formula & symmetry & system & method & remark & result \\
\hline
HfZrTaNbSe8 & P2/m & periodic 1/1 multilayer & r²SCAN+D3(BJ) & - & D_calc 6.939 g/cm³; average nearest-neighbor distance 2.616 Å; a 6.284 Å; unit-cell parameter b 3.606 Å; cell parameter along the c axis 12.41 Å; angle β between the conventional lattice vectors a and c 90.17 deg \\
YIrMg & Imma & - & GGA-PBEsol & - & D_calc 8.670 g/cm³; average nearest-neighbor distance 2.738 Å; a 5.745 Å; unit-cell parameter b 5.812 Å; cell parameter along the c axis 7.008 Å; average bond length from Mg to its 6 closest atoms 2.752 Å \\
TiVMo2N4 & P-6m2 & periodic 1/1 multilayer & GGA-PBEsol & - & D_calc 7.653 g/cm³; average nearest-neighbor distance 2.109 Å; a 2.818 Å; cell parameter along the c axis 10.94 Å; average bond length from Ti to its 6 closest atoms 2.154 Å; average bond length from V to its 6 closest atoms 2.079 Å \\
Cs2SnGeBr6 & P4/mmm & periodic 2/2 multilayer & r²SCAN & doubtful: differences from other cells or methods may come from unequal k-meshes, smearings or other settings & D_calc 4.183 g/cm³; average nearest-neighbor distance 3.053 Å; a 5.714 Å; cell parameter along the c axis 22.77 Å; average bond length from Sn to its 6 closest atoms 2.887 Å; average bond length from Ge to its 6 closest atoms 2.821 Å \\
V2TaNbO8 & P-4m2 & periodic 2/2 multilayer & GGA-PBEsol & - & D_calc 5.804 g/cm³; average nearest-neighbor distance 1.972 Å; a 3.866 Å; cell parameter along the c axis 19.29 Å; average bond length from Nb to its 6 closest atoms 1.981 Å; average bond length from Ta to its 6 closest atoms 1.977 Å \\
NbSbTe8 & P4/m & periodic 2/2 multilayer & GGA-PBE & - & D_calc 6.244 g/cm³; average nearest-neighbor distance 2.924 Å; a 6.560 Å; cell parameter along the c axis 15.27 Å; average bond length from Nb to its 8 closest atoms 2.915 Å; average bond length from Sb to its 8 closest atoms 3.221 Å \\
NbW2CrAsP & Pm & periodic 2/2 multilayer & GGA-PBE & - & D_calc 11.17 g/cm³; average nearest-neighbor distance 2.545 Å; a 6.445 Å; unit-cell parameter b 3.220 Å; cell parameter along the c axis 8.862 Å; angle β between the conventional lattice vectors a and c 90.24 deg \\
NaLiNb2O6 & R3 & periodic 2/2 multilayer & GGA-PBE & - & D_calc 4.411 g/cm³; average nearest-neighbor distance 1.962 Å; a 5.391 Å; cell parameter along the c axis 27.98 Å; average bond length from Li to its 6 closest atoms 2.250 Å; average bond length from Na to its 6 closest atoms 2.411 Å \\
Nb2MoWS2Se6 & Pmm2 & periodic 1/1 multilayer & r²SCAN+rVV10 & - & D_calc 6.678 g/cm³; average nearest-neighbor distance 2.502 Å; a 3.360 Å; unit-cell parameter b 12.78 Å; cell parameter along the c axis 5.813 Å; average bond length from W to its 6 closest atoms 2.502 Å \\
NiPdAgSn & P4/nmm & 1 + 1 superlattice & GGA-PBEsol & - & D_calc 10.69 g/cm³; average nearest-neighbor distance 2.671 Å; a 4.347 Å; cell parameter along the c axis 6.441 Å; average bond length from Ni to its 8 closest atoms 2.641 Å; average bond length from Pd to its 8 closest atoms 2.772 Å \\
Ga2ScAlAs4 & Pc & periodic 2/2 multilayer & GGA-PBE & - & D_calc 4.215 g/cm³; average nearest-neighbor distance 2.507 Å; a 7.194 Å; unit-cell parameter b 8.327 Å; cell parameter along the c axis 7.129 Å; angle β between the conventional lattice vectors a and c 109.5 deg \\
Na2BiSbS3Te & Cm & periodic 2/2 multilayer & GGA-PBE & - & D_calc 4.743 g/cm³; average nearest-neighbor distance 2.806 Å; a 14.26 Å; unit-cell parameter b 4.132 Å; cell parameter along the c axis 14.45 Å; angle β between the conventional lattice vectors a and c 98.83 deg \\
HfVO4 & P-421m & 2 + 2 superlattice & GGA-PBEsol & - & D_calc 7.293 g/cm³; average nearest-neighbor distance 1.942 Å; a 4.684 Å; cell parameter along the c axis 6.091 Å; average bond length from V to its 6 closest atoms 1.940 Å; average bond length from Hf to its 6 closest atoms 2.075 Å \\
LiBiTiSnO6 & R3 & periodic 1/1 multilayer & r²SCAN & - & D_calc 6.645 g/cm³; average nearest-neighbor distance 2.012 Å; a 5.465 Å; cell parameter along the c axis 13.87 Å; average bond length from Ti to its 3 closest atoms 1.905 Å; average bond length from Sn to its 3 closest atoms 2.016 Å \\
Ba4BiSb & P4/mmm & 2 + 2 superlattice & r²SCAN & - & D_calc 5.484 g/cm³; average nearest-neighbor distance 3.599 Å; a 5.277 Å; cell parameter along the c axis 19.14 Å; average bond length from Bi to its 9 closest atoms 3.746 Å; average bond length from Sb to its 9 closest atoms 3.723 Å \\
Ca2TeSe & P4/mmm & periodic 3/3 multilayer & GGA-PBEsol & - & D_calc 4.193 g/cm³; average nearest-neighbor distance 2.962 Å; a 4.321 Å; cell parameter along the c axis 18.24 Å; average bond length from Te to its 6 closest atoms 3.091 Å; average bond length from Se to its 6 closest atoms 3.011 Å \\